Simulation summary

Crystal	Space group	Case	Method	Remark	Charge-state transition level (3+/2+) referenced to the VBM [eV]	Charge-state transition level (3+/2+) under the CBM [eV]	Charge-state transition level (2+/0) referenced to the VBM [eV]	Charge-state transition level (2+/0) under the CBM [eV]	Charge-state transition level (0/2-) referenced to the VBM [eV]	Charge-state transition level (0/2-) under the CBM [eV]
Aurivillius-phase SrBi₂Ta₂O₉	Cmc2₁, no. 36	Bi-site Ag (Ag_Bi)	r2SCAN with HSE06 band edges	less sure for a partly filled d or f shell; the host's gap is unsure	0.84	2.92	0.88	2.88	1.67	2.10